Simulation summary

crystal	system	theory	result
[Ni(C₂H₄N₄)(OH)(H₂O)₄]+ in aqueous media	octahedral, triplet, ligand bound by 1 ring N, protonated at ring N; ligand, in any protonation state: 3-amino-1,2,4-triazole	ωB97M-V/SMD//B3LYP-D4 with no outer waters	Wiberg bond order of the Ni–N(ring) bond 0.23; Wiberg index for the nickel–hydroxide bond 0.27; smallest WBI between Ni and a coordinated water molecule 0.13; max Wiberg BO for Ni–aqua bonds 0.15
[Ni(C₂H₂N₃)(H₂O)₅]+ in aqueous media	octahedral, triplet, ligand bound by 1 ring N; ligand, in any protonation state: 1,2,4-triazole	ωB97M-V/SMD//B3LYP-D4 with no outer waters	Wiberg bond order of the Ni–N(ring) bond 0.26; smallest WBI between Ni and a coordinated water molecule 0.15; max Wiberg BO for Ni–aqua bonds 0.16